Computed values

wurtzite AlN (P6_3mc, No. 186), Ca(Al)–O(N) complex, charge 0, atom: Ca with 4 N at 2.18 to 2.92 Å and 1 O at 2.21 Å, part of the defect; r²SCAN ΔSCF (remark: such values missed their lab check, which had only other elements); Ca 2p core-level shift with respect to Ca_Al in the -1 charge state 1.11 eV; initial-state term of ΔEB(Ca 2p) (reference: Ca on the Al site, defect charge -1) 1.08 eV; final-state component of the Ca 2p CLS (vs. Ca_Al with q = -1) 0.03 eV
wurtzite GaN (P6_3mc, No. 186), Ca(Ga)–H(i) complex, charge 0, atom: Ca with 4 N at 2.22 to 2.28 Å, part of the defect; HSE06 ΔSCF on r²SCAN geometries (remark: such values missed their lab check, which had only other elements); Ca 2p core-level shift with respect to Ca_Ga in the -1 charge state 1.11 eV